Relaxed structures from a DFT study of Sb on Ge's site next to a vacancy of Ge in Ge (Fd-3m)

They can include metastable forms and reference structures, such as a clean host or a free molecule. Learned potentials proposed many of the starting structures, and made any amorphous part.

A periodic cell (Ge438Sb, charge -1, net moment 2 μB), relaxed in r2SCAN:
439
Lattice="-14.19 8.514 17.028 -8.514 -17.028 -14.19 5.676 -5.676 22.7039" pbc="T T T"
Ge -8.516 -17.03 -11.351
Ge -7.095 -15.612 -9.932
Ge -8.514 -14.191 -8.515
Ge -5.676 -11.352 -8.512
Ge -7.091 -18.455 -7.097
Ge -9.934 -15.612 -7.097
Ge -12.777 -12.772 -7.1
Ge -7.095 -12.772 -7.095
Ge -8.512 -17.032 -5.679
Ge -11.354 -14.191 -5.68
Ge -5.673 -14.191 -5.676
Ge -8.513 -11.351 -5.676
Ge -5.677 -8.512 -5.674
Ge -7.093 -15.612 -4.261
Ge -15.611 -12.771 -4.259
Ge -9.934 -12.771 -4.261
Ge -7.096 -9.932 -4.256
Ge -4.257 -7.093 -4.254
Ge -5.67 -17.032 -2.843
Ge -8.512 -14.191 -2.842
Ge -17.029 -11.351 -2.838
Ge -11.351 -11.35 -2.84
Ge -5.674 -11.351 -2.837
Ge -8.514 -8.511 -2.837
Ge -5.677 -5.672 -2.836
Ge -7.091 -18.449 -1.425
Ge -9.931 -15.609 -1.424
Ge -4.254 -15.611 -1.421
Ge -12.771 -12.768 -1.423
Ge -7.094 -12.772 -1.421
Ge -15.61 -9.928 -1.424
Ge -9.933 -9.931 -1.42
Ge -4.255 -9.933 -1.417
Ge -7.097 -7.092 -1.418
Ge -4.265 -4.25 -1.416
Ge -5.675 -19.868 -0.001
Ge -8.508 -17.029 -0.006
Ge -11.349 -14.187 -0.006
Ge -5.673 -14.191 -0.001
Ge -8.512 -11.351 -0.001
Ge -2.833 -11.35 0.003
Ge -14.19 -11.345 -0.007
Ge -17.028 -8.514 0.002
Ge -11.352 -8.51 -0.001
Ge -5.674 -8.512 0
Ge -8.516 -5.67 -0.001
Ge -2.839 -5.672 0.001
Ge -5.691 -2.823 -0.003
Ge -4.257 -18.448 1.418
Ge -7.094 -15.609 1.416
Ge -15.608 -12.764 1.41
Ge -9.932 -12.77 1.416
Ge -4.254 -12.772 1.418
Ge -18.447 -9.936 1.421
Ge -12.771 -9.93 1.416
Ge -7.094 -9.932 1.418
Ge -15.61 -7.094 1.419
Ge -9.933 -7.091 1.418
Ge -4.255 -7.094 1.42
Ge -7.099 -4.251 1.418
Ge -1.416 -4.26 1.423
Ge -4.263 -1.416 1.419
Ge -5.677 -17.029 2.839
Ge -14.18 -14.177 2.822
Ge -8.51 -14.188 2.835
Ge -2.835 -14.19 2.84
Ge -17.028 -11.358 2.842
Ge -5.672 -11.351 2.838
Ge -11.35 -11.348 2.835
Ge -19.867 -8.516 2.84
Ge -14.191 -8.514 2.839
Ge -8.512 -8.511 2.837
Ge -2.832 -8.513 2.838
Ge -11.354 -5.672 2.837
Ge -5.676 -5.672 2.836
Ge -8.52 -2.829 2.832
Ge -2.839 -2.837 2.836
Ge -4.26 -21.284 4.258
Ge -7.1 -18.446 4.258
Ge -9.928 -15.606 4.253
Ge -4.258 -15.609 4.256
Ge -12.77 -12.765 4.252
Ge -7.093 -12.769 4.255
Ge -15.609 -9.936 4.257
Ge -9.931 -9.931 4.255
Ge -4.253 -9.933 4.256
Ge -18.448 -7.097 4.258
Ge -12.771 -7.094 4.256
Ge -7.094 -7.092 4.255
Ge -1.411 -7.099 4.259
Ge -15.609 -4.258 4.257
Ge -9.935 -4.252 4.254
Ge -4.256 -4.257 4.257
Ge -7.1 -1.416 4.254
Ge -1.414 -1.427 4.258
Ge -4.263 1.418 4.254
Ge -5.681 -19.867 5.678
Ge -8.521 -17.031 5.68
Ge -2.84 -17.029 5.678
Ge -11.349 -14.186 5.666
Ge -5.677 -14.191 5.677
Ge -14.194 -11.358 5.679
Ge -2.833 -11.353 5.676
Ge -8.511 -11.35 5.675
Ge -17.028 -8.518 5.678
Ge -11.352 -8.515 5.675
Ge -5.672 -8.512 5.674
Ge -19.867 -5.678 5.678
Ge -14.191 -5.677 5.678
Ge -8.515 -5.673 5.673
Ge -2.833 -5.678 5.674
Ge 0.013 -2.852 5.673
Ge -11.356 -2.835 5.675
Ge -5.677 -2.836 5.673
Ge -8.52 0.005 5.671
Ge -2.838 -0.003 5.673
Ge -4.262 -18.448 7.095
Ge -12.755 -15.592 7.1
Ge -7.1 -15.609 7.094
Ge -15.607 -12.79 7.092
Ge -9.933 -12.769 7.092
Ge -4.257 -12.772 7.093
Ge -18.445 -9.941 7.096
Ge -12.772 -9.936 7.093
Ge -7.093 -9.931 7.093
Ge -1.412 -9.934 7.093
Ge -15.609 -7.098 7.095
Ge -9.934 -7.094 7.093
Ge -4.254 -7.095 7.094
Ge -18.447 -4.258 7.096
Ge -12.772 -4.258 7.095
Ge -7.096 -4.256 7.093
Ge -1.414 -4.261 7.094
Ge -15.61 -1.422 7.097
Ge -9.935 -1.418 7.091
Ge -4.257 -1.42 7.093
Ge -7.098 1.419 7.091
Ge -2.841 -19.867 8.516
Ge -5.68 -17.028 8.516
Ge -14.198 -14.209 8.529
Ge -8.521 -14.193 8.515
Ge -2.838 -14.191 8.515
Ge -17.023 -11.365 8.511
Ge -11.355 -11.356 8.515
Ge -5.676 -11.353 8.513
Ge -19.863 -8.519 8.513
Ge -14.189 -8.517 8.515
Ge -8.514 -8.514 8.513
Ge -2.834 -8.516 8.512
Ge -17.027 -5.678 8.516
Ge -11.352 -5.677 8.515
Ge -5.675 -5.676 8.512
Ge 0.01 -5.684 8.508
Ge -14.19 -2.84 8.517
Ge -8.515 -2.836 8.513
Ge -2.835 -2.84 8.511
Ge -11.353 0.001 8.513
Ge -5.677 0.001 8.512
Ge -8.516 2.839 8.512
Ge -4.261 -21.286 9.934
Ge -7.104 -18.448 9.93
Ge -1.421 -18.448 9.934
Ge -9.941 -15.615 9.933
Ge -4.26 -15.609 9.932
Ge -12.776 -12.775 9.934
Ge -7.099 -12.771 9.932
Ge -1.42 -12.771 9.933
Ge -15.609 -9.94 9.93
Ge -9.935 -9.934 9.932
Ge -4.257 -9.934 9.931
Ge -18.446 -7.098 9.933
Ge -12.771 -7.096 9.933
Ge -7.096 -7.094 9.932
Ge -1.414 -7.098 9.93
Ge -15.608 -4.259 9.935
Ge -9.934 -4.257 9.932
Ge -4.257 -4.258 9.931
Ge 1.423 -4.263 9.929
Ge -18.447 -1.419 9.936
Ge -12.771 -1.42 9.933
Ge -7.096 -1.419 9.932
Ge -1.418 -1.421 9.931
Ge -9.934 1.418 9.932
Ge -4.258 1.419 9.931
Ge 0.005 -8.518 11.349
Ge -2.835 -5.678 11.349
Ge 0.003 -2.841 11.349
Ge -5.681 -19.865 11.351
Ge -8.52 -17.029 11.353
Ge -2.84 -17.028 11.354
Ge -11.356 -14.193 11.353
Ge -5.679 -14.19 11.353
Ge -0.001 -14.191 11.354
Ge -14.19 -11.356 11.354
Ge -8.515 -11.35 11.354
Ge -2.838 -11.353 11.353
Ge -17.024 -8.518 11.35
Ge -11.351 -8.515 11.354
Ge -5.676 -8.515 11.35
Ge -14.188 -5.677 11.355
Ge -8.513 -5.674 11.353
Ge -17.026 -2.838 11.356
Ge -11.35 -2.837 11.354
Ge -5.676 -2.838 11.352
Ge -14.191 0 11.351
Ge -8.514 0 11.353
Ge -2.838 -0.001 11.35
Ge -11.353 2.838 11.352
Ge -5.677 2.838 11.351
Ge -4.26 -18.448 12.77
Ge -12.776 -15.615 12.769
Ge -7.098 -15.61 12.771
Ge -1.421 -15.609 12.772
Ge -15.61 -12.79 12.756
Ge -9.935 -12.771 12.771
Ge -4.261 -12.769 12.772
Ge -18.443 -9.941 12.765
Ge -12.771 -9.933 12.773
Ge -7.097 -9.927 12.775
Ge -1.42 -9.933 12.771
Ge -15.608 -7.097 12.772
Ge -9.933 -7.092 12.773
Ge -4.258 -7.096 12.768
Ge 1.42 -7.097 12.769
Ge -18.446 -4.258 12.772
Ge -12.769 -4.256 12.774
Ge -7.096 -4.255 12.773
Ge -1.419 -4.257 12.77
Ge -15.605 -1.419 12.776
Ge -9.932 -1.42 12.774
Ge -4.258 -1.418 12.77
Ge -12.773 1.418 12.77
Ge -7.095 1.419 12.771
Ge -9.933 4.256 12.771
Ge -11.354 -17.029 14.188
Ge -5.677 -17.028 14.19
Ge -14.189 -14.194 14.188
Ge -8.515 -14.19 14.191
Ge -2.839 -14.188 14.192
Ge -17.024 -11.364 14.182
Ge -11.351 -11.351 14.192
Ge -0.002 -11.352 14.193
Ge -5.677 -11.348 14.192
Ge -14.187 -8.514 14.193
Ge -8.514 -8.505 14.198
Ge -2.839 -8.513 14.191
Ge -17.024 -5.676 14.192
Ge -11.348 -5.672 14.196
Ge -5.676 -5.678 14.189
Ge 0 -5.677 14.189
Ge -14.182 -2.837 14.199
Ge -8.51 -2.834 14.198
Ge -2.839 -2.839 14.191
Ge -17.026 0.001 14.193
Ge -11.355 -0.001 14.189
Ge -5.679 -0.003 14.192
Ge -14.19 2.837 14.192
Ge -8.515 2.836 14.192
Ge -11.352 5.675 14.192
Ge -9.935 -15.61 15.607
Ge -4.259 -15.608 15.609
Ge -12.773 -12.772 15.608
Ge -7.098 -12.768 15.61
Ge -1.423 -12.768 15.612
Ge -15.608 -9.939 15.605
Ge -9.933 -9.928 15.611
Ge -4.262 -9.927 15.613
Ge 1.417 -9.932 15.61
Ge -12.768 -7.092 15.613
Ge -7.098 -7.078 15.624
Ge -1.422 -7.092 15.61
Ge -15.605 -4.256 15.612
Ge -9.929 -4.252 15.62
Ge -4.262 -4.258 15.607
Ge 1.415 -4.256 15.611
Ge -12.756 -1.421 15.624
Ge -7.094 -1.417 15.622
Ge -1.416 -1.417 15.602
Ge -15.607 1.419 15.613
Ge -9.936 1.414 15.607
Ge -4.255 1.423 15.598
Ge -12.77 4.255 15.612
Ge -8.515 -17.028 17.028
Ge -11.352 -14.19 17.028
Ge -5.677 -14.187 17.028
Ge -14.188 -11.352 17.03
Ge -8.513 -11.346 17.031
Ge -2.841 -11.347 17.031
Ge -17.025 -8.517 17.027
Ge -11.347 -8.508 17.034
Ge -5.678 -8.504 17.034
Ge -0.002 -8.512 17.029
Ge -14.183 -5.671 17.035
Ge -2.843 -5.674 17.031
Ge 2.836 -5.675 17.03
Ge -5.683 -2.854 17.038
Ge -0.007 -2.838 17.032
Ge -14.182 0.001 17.033
Ge -8.531 -0.005 17.038
Ge -2.83 0.011 17.015
Ge -11.351 2.834 17.031
Ge -14.191 5.675 17.029
Ge -8.506 -5.648 17.055
Ge -11.325 -2.83 17.054
Ge -12.773 -15.61 18.445
Ge -7.096 -15.607 18.445
Ge -15.61 -12.771 18.447
Ge -9.935 -12.767 18.445
Ge -4.26 -12.767 18.449
Ge -12.77 -9.929 18.449
Ge -15.605 -7.095 18.447
Ge 1.415 -7.094 18.45
Ge -4.235 -1.424 18.416
Ge -7.102 1.449 18.409
Ge -12.773 7.092 18.449
Ge -7.099 -9.924 18.451
Ge -1.423 -9.927 18.451
Ge -9.929 -7.082 18.455
Ge -4.267 -7.08 18.457
Ge -12.757 -4.253 18.455
Ge -1.429 -4.255 18.455
Ge -7.13 -4.196 18.513
Ge -9.87 -1.456 18.513
Ge -15.601 -1.421 18.451
Ge -12.758 1.409 18.457
Ge -9.934 4.251 18.454
Ge -14.19 -14.19 19.868
Ge -8.514 -14.185 19.864
Ge -17.028 -11.352 19.868
Ge -11.35 -11.349 19.869
Ge -5.677 -11.345 19.868
Ge -14.185 -8.509 19.87
Ge -8.51 -8.502 19.875
Ge -2.844 -8.504 19.868
Ge 2.835 -8.514 19.867
Ge -11.332 -5.657 19.88
Ge -0.007 -5.675 19.868
Ge -5.679 -5.644 19.871
Ge -14.177 -2.834 19.874
Ge -2.865 -2.849 19.877
Ge -11.321 -0.006 19.867
Ge -14.181 2.833 19.866
Ge -8.526 2.816 19.872
Ge -11.353 5.671 19.868
Ge -8.348 -2.674 20.073
Sb -5.933 -0.244 20.09
Ge -12.772 -12.77 21.286
Ge -7.097 -12.766 21.284
Ge -15.609 -9.932 21.286
Ge -9.933 -9.927 21.286
Ge -4.262 -9.924 21.287
Ge -12.762 -7.086 21.286
Ge -7.1 -7.069 21.29
Ge -1.447 -7.07 21.291
Ge 4.253 -7.095 21.287
Ge -15.603 -4.257 21.284
Ge 1.409 -4.254 21.287
Ge -9.886 -4.214 21.267
Ge -4.361 -4.165 21.33
Ge -12.745 -1.424 21.289
Ge -1.441 -1.416 21.282
Ge -9.846 1.321 21.322
Ge -12.748 4.231 21.289
Ge -5.958 -2.625 22.541
Ge -8.319 -0.255 22.56
Ge -14.192 -11.352 22.707
Ge -8.515 -11.347 22.706
Ge -11.352 -8.511 22.709
Ge -5.683 -8.501 22.702
Ge -14.187 -5.677 22.709
Ge -8.52 -5.655 22.72
Ge 2.833 -5.674 22.704
Ge -2.887 -5.629 22.69
Ge -11.331 -2.849 22.716
Ge -0.015 -2.834 22.701
Ge -14.176 -0.008 22.7
Ge -2.862 -0.011 22.72
Ge -11.308 2.792 22.691
Ge -15.612 -12.773 24.124
Ge -12.773 -9.933 24.123
Ge -7.096 -9.926 24.122
Ge -15.61 -7.096 24.123
Ge -9.931 -7.092 24.122
Ge -4.266 -7.078 24.12
Ge -12.767 -4.257 24.122
Ge -1.44 -4.25 24.119
Ge -7.069 -4.214 24.09
Ge -4.339 -1.457 24.063
Ge -9.891 -1.408 24.094
Ge -7.122 1.343 24.07
Ge -12.754 1.408 24.119
Ge -9.925 4.237 24.117
Ge -11.353 -11.352 25.544
Ge -14.191 -8.515 25.545
Ge -8.517 -8.511 25.545
Ge -11.352 -5.678 25.546
Ge -5.691 -5.661 25.531
Ge -0.011 -5.669 25.535
Ge -8.524 -2.857 25.535
Ge -14.186 -2.842 25.543
Ge -2.874 -2.825 25.513
Ge -11.333 -0.016 25.529
Ge -5.671 -0.001 25.527
Ge -8.502 2.803 25.514
Ge -11.345 5.665 25.535
Ge -7.099 -1.424 26.942
Ge -1.438 -1.422 26.946
Ge -12.772 -7.096 26.961
Ge -7.096 -7.089 26.957
Ge -9.934 -4.259 26.966
Ge -4.264 -4.254 26.951
Ge -12.764 -1.422 26.956
Ge -9.929 1.41 26.952
Ge -11.353 -8.515 28.382
Ge -8.517 -5.68 28.382
Ge -11.354 -2.842 28.382
Ge -5.682 -2.835 28.372
Ge -0.011 -2.836 28.371
Ge -8.509 -0.008 28.373
Ge -11.346 2.831 28.375
Ge -12.775 -4.257 29.801
Ge -7.096 -4.257 29.795
Ge -9.933 -1.42 29.796
Ge -4.262 -1.422 29.795
Ge -7.098 1.415 29.795
Ge -9.933 4.253 29.797
Ge -11.354 -5.677 31.219
Ge -8.514 -2.839 31.216
Ge -11.351 -0.002 31.217
Ge -5.677 -0.001 31.216
Ge -8.512 2.836 31.218
Ge -9.935 -4.257 32.636
Ge -7.097 -1.42 32.635
Ge -9.935 1.419 32.638
Ge -11.352 -2.838 34.057
Ge -8.514 0 34.057
Ge -9.934 -1.419 35.476
Ge -7.096 1.418 35.476
Ge -8.516 2.837 36.896
